r2SCAN meta-GGA run on monoclinic BaCs in No. 12 finished: DOS within ~0.2 eV of E_F = 1.397 states/eV per atom